formula & system & theory & remark & saddle-point energy relative to the isolated reactants [eV] & surface reaction barrier starting from the adsorbed state [eV] \\
\hline
clean (110) surface of tungsten & reaction [C4H9S]* + HfCp2Cl2 → Cl* + [C4H9S]Hf(C5H5)2Cl (HfCp2Cl2 = dichlorobis(cyclopentadienyl)hafnium) at a full inhibitor layer of butanethiol (bound by BuSH → C4H9S* + ½ H2; 6.1 per nm²), A = 1.48 nm² per cell & rev-vdW-DF2//r2SCAN+rVV10 & not checked against measurements; an inhibitor lifts off the surface, over an unknown barrier; from a constrained structure, not a true saddle & 5.96 & 6.30 \\